Calculated properties

[r²SCAN+rVV10] KNaCa2Cl6 (R3): mean Bader charge (K) = 0.86 e, mean Bader charge (Na) = 0.89 e, mean Bader charge (Ca) = 1.60 e, mean Bader charge (Cl) = -0.83 e
[r2SCAN] Sc6Ge2SbTe3 (C2/m): mean Bader charge (Sc) = 1.60 e, mean Bader charge (Ge) = -1.97 e, mean Bader charge (Sb) = -1.64 e, mean Bader charge (Te) = -1.33 e
[r2SCAN] Cr2MnC (Cmcm): mean Bader charge (Cr) = 0.54 e, mean Bader charge (Mn) = 0.47 e, mean Bader charge (C) = -1.56 e
[r2SCAN] Nb3RhC (Cmcm): mean Bader charge (Nb) = 1.19 e, mean Bader charge (Rh) = -1.61 e, mean Bader charge (C) = -1.95 e
[r²SCAN+rVV10] CaLaAu2Sb2 (P63/mmc): mean Bader charge (Ca) = 1.44 e, mean Bader charge (La) = 1.66 e, mean Bader charge (Au) = -0.98 e, mean Bader charge (Sb) = -0.57 e
[r2SCAN] c-BAs: mean Bader charge (B) = 0.21 e, mean Bader charge (As) = -0.21 e
[r2SCAN] CsNaC2 (Pbcm): mean Bader charge (Cs) = 0.80 e, mean Bader charge (Na) = 0.84 e, mean Bader charge (C) = -0.82 e
[r²SCAN+rVV10] C13H19AlCl2N2 (C2/c): mean Bader charge (N) = -1.51 e, mean Bader charge (H) = 0.03 e, mean Bader charge (Al) = 2.47 e, mean Bader charge (C) = 0.13 e, mean Bader charge (Cl) = -0.83 e
[r2SCAN] LaPd2Si (Pnma): mean Bader charge (La) = 1.54 e, mean Bader charge (Pd) = -0.75 e, mean Bader charge (Si) = -0.04 e
[r2SCAN] TiMo3Mn2B4 (Amm2): mean Bader charge (Ti) = 1.44 e, mean Bader charge (Mo) = 0.66 e, mean Bader charge (Mn) = 0.34 e, mean Bader charge (B) = -1.03 e
[r2SCAN] Na3RhO4 (P2/c): mean Bader charge (Na) = 0.86 e, mean Bader charge (Rh) = 1.74 e, mean Bader charge (O) = -1.08 e
[r²SCAN+U+rVV10] C4H14N2O10Te2V2 (P21/c): mean Bader charge (N) = -1.17 e, mean Bader charge (H) = 0.24 e, mean Bader charge (V) = 2.27 e, mean Bader charge (C) = 0.15 e, mean Bader charge (O) = -1.11 e, mean Bader charge (Te) = 2.42 e
[r²SCAN+rVV10] KNa2AgBr4 (Cmcm): mean Bader charge (K) = 0.85 e, mean Bader charge (Na) = 0.88 e, mean Bader charge (Ag) = 0.41 e, mean Bader charge (Br) = -0.76 e
[r²SCAN+rVV10] La7CoBr12 (R-3): mean Bader charge (La) = 1.57 e, mean Bader charge (Co) = -2.13 e, mean Bader charge (Br) = -0.74 e
[r2SCAN] Rh7In3 (C2/m): mean Bader charge (Rh) = -0.33 e, mean Bader charge (In) = 0.76 e
[r2SCAN] NbCuGe (P4/nmm): mean Bader charge (Nb) = 0.93 e, mean Bader charge (Cu) = -0.09 e, mean Bader charge (Ge) = -0.84 e
[r2SCAN] Sr2Ir3ZnGe4 (P-4m2): mean Bader charge (Sr) = 1.40 e, mean Bader charge (Ir) = -1.16 e, mean Bader charge (Zn) = 0.24 e, mean Bader charge (Ge) = 0.11 e
[r2SCAN] ScSn2 (Cmmm): mean Bader charge (Sc) = 1.44 e, mean Bader charge (Sn) = -0.72 e
[r2SCAN] Al2O3 (R3m): mean Bader charge (Al) = 2.58 e, mean Bader charge (O) = -1.72 e
[r2SCAN] V3W4Cr (P4/mmm): mean Bader charge (V) = 0.74 e, mean Bader charge (W) = -0.62 e, mean Bader charge (Cr) = 0.23 e
[r2SCAN] Zr3PdAl3Si2 (P-62m): mean Bader charge (Zr) = 1.37 e, mean Bader charge (Pd) = -3.12 e, mean Bader charge (Al) = 1.33 e, mean Bader charge (Si) = -2.48 e
[r²SCAN+rVV10] C15H9BrCl2O (P21): mean Bader charge (C) = 0.06 e, mean Bader charge (H) = 0.09 e, mean Bader charge (O) = -1.18 e, mean Bader charge (Br) = -0.07 e, mean Bader charge (Cl) = -0.25 e
[r2SCAN] LaGa2Sn2 (Cmcm): mean Bader charge (La) = 1.34 e, mean Bader charge (Ga) = -0.23 e, mean Bader charge (Sn) = -0.44 e
[r²SCAN+rVV10] La2Cu2I (P-6m2): mean Bader charge (La) = 1.36 e, mean Bader charge (Cu) = -0.93 e, mean Bader charge (I) = -0.86 e